Computed values

With r²SCAN, we obtain for an extra Ar atom in amorphous Ti35Si22N43 (mean over cells, at the most stable site) (remark: a most stable site has a host atom moved to another place, and a lower one may have been missed; a learned potential made the glass) a first-neighbour distance of Ar of 2.71 Å and a coordination number of Ar of 10.